DFT results

Q: What does r²SCAN give for InB4P5 (No. 160)?
A: The E_f is -0.2 eV per atom.

Task: estimate the GGA-PBEsol result for CuNiSn4 (No. 166).
Answer: E_f -0.1 eV per atom

Q: What does SevenNet-l3i5 (machine-learned potential) give for MgScZn2 (No. 225)?
A: The E_f is -0.3 eV per atom.

Q: What does r²SCAN+SOC give for Ba2Cd2Au4ZnCu (No. 21)?
A: The E_f is -0.5 eV per atom.

Task: estimate the PET-OMat-S (machine-learned potential) result for MnCr2Se4 (No. 2) (remark: doubtful).
Answer: E_f -0.5 eV per atom

Q: What does LDA give for Pb2SnF8 (No. 12)?
A: The E_f is -2.6 eV per atom.

Q: What does r²SCAN+rVV10+SOC give for SrGe5Te6 (No. 12)?
A: The E_f is -0.3 eV per atom.

Task: estimate the RPA@r²SCAN result for Ti2MoPt (No. 225).
Answer: E_f -0.7 eV per atom

Q: What does vdW-DF-cx give for LuGaTe3 (No. 36) (remark: doubtful: it includes the strain energy of another functional's geometry)?
A: The E_f is -0.8 eV per atom.

Q: What does HSE give for ordered Nb4Mo0.5W0.5 (No. 2)?
A: The E_f is 0.0 eV per atom.

Q: What does SCAN+rVV10 give for SnGe2Pb5 (No. 160) (remark: doubtful: it includes the strain energy of another functional's geometry)?
A: The E_f is 0.2 eV per atom.

Task: estimate the r²SCAN result for NiCuAl (Amm2).
Answer: E_f -0.2 eV per atom